Computed values

| crystal | space group | system | method | E_form [eV per atom] |
|---|---|---|---|---|
| InScSiGeO7 | C2 | ordered C2 structure with 100% unlike-atom pairs | SevenNet-l3i5 (machine-learned potential) | -2.39 |
| InLi3O2 | Cmce | - | DFT-LDA | -1.46 |